Computed values

When a C atom (in C9H10O3Ru; bonded to O and Ru, and to 3 Ru of the surface) of reacted tricarbonyl(2,3-dimethylbutadiene)ruthenium (split into C8H10O2Ru (on Ru) and CO (on Ru)) on bare Ru(0001) (coverage 0.99 per nm²) is calculated with RPBE ΔSCF on r²SCAN+rVV10 geometries (remark: not checked against measurements; other products may be lower), the shift in carbon 1s binding energy, after adding the work function of the surface without adsorbates, from that of carbon bonded to oxygen and ruthenium in Ru(dmbd)(CO)3 vapor is -2.70 eV.

When a C atom (bonded to 2 H, C and Al; C-C 1.53 Å, C-Al 1.98 Å) of intact adsorbed AlEt3 on α-cristobalite SiO2(101) with OSiMe3 and OH coverages of 2.4 and 2.4 nm⁻² (adsorbate coverage of 0.61 per nm²) is calculated with PBEsol ΔSCF on r²SCAN+rVV10 geometries (remark: not checked against measurements; one of several forms of this termination), the C 1s core-level shift vs. C bonded to 2 H, C and Al in gas-phase Al(C2H5)3 is -1.50 eV.

When a C atom (bonded to 3 H and N) of intact adsorbed HNEtMe on am-Al2O3 with a surface OH concentration of 7.2 per nm² (adsorbate coverage of 0.90 per nm²) is calculated with HSE06 ΔSCF on r²SCAN+rVV10 geometries (remark: not checked against measurements; one small patch, and a learned potential made the glass; the surface is metastable, as it has a lower form), the core-level C 1s binding-energy shift (relative to C bonded to 3 H and N in gaseous HNEtMe) is 0.08 eV.

When a C atom (bonded to H and 2 N; C-N 1.33 Å) of intact adsorbed 1,2,4-triazole on Mo(110) with one threefold-site O atom per two top-layer Mo atoms (2×1 periodicity) (adsorbate coverage of 0.89 per nm²) is calculated with r²SCAN ΔSCF on r²SCAN+rVV10 geometries (remark: not checked against measurements), the core-level C 1s binding-energy shift (relative to C bonded to H and 2 N in gaseous triazole, 1.32 and 1.34 Å from its heavy neighbours, after adding the adsorbate-free surface's work function) is -1.43 eV, the initial-state part of the C 1s shift (relative to C bonded to H and 2 N in gaseous triazole, 1.32 and 1.34 Å from its heavy neighbours, after adding the adsorbate-free surface's work function) is 1.46 eV and the final-state (screening) part of the C 1s shift (relative to C bonded to H and 2 N in gaseous triazole, 1.32 and 1.34 Å from its heavy neighbours, after adding the adsorbate-free surface's work function) is -2.89 eV.